{"compound": "amorphous InGaZnO4", "system": "O atom (bonded to 2 Ga and 2 Zn; 2.80 Å from the defect) at an O vacancy holding one H (charge +1; as H on metal; the missing O was bonded to 1 In, 1 Ga and 2 Zn; nearest metals Zn at 2.1 Å, Ga at 2.1 Å, In at 2.1 Å, Zn at 2.3 Å and Zn at 3.3 Å)", "method": "HSE06 on r2SCAN geometries", "remark": "such values missed their lab check; a learned potential made the glass", "nuclear quadrupole coupling constant C_Q of ¹⁷O [MHz]": -3.03}